First-principles data

Compound & Symmetry & Functional & DOS near E$_{F}$ (about ±0.4 eV) [states/eV per atom] \\
\hline
IrPt4Ni3Si4 & Pm & TPSS & 0.250 \\
NiSi$_{2}$P$_{3}$ & Cm & DFT (PBEsol) & 0.306 \\